r²SCAN+rVV10 gives a single Ru adatom on Cu(100) with Ir in a quarter of its top layer (remark: this method missed its lab check on metal adatoms; the added element's arrangement is assumed; one such structure, met by chance) a ΔE_ads relative to the free atom, after incorporation into or rearrangement of the surface of -5.287 eV.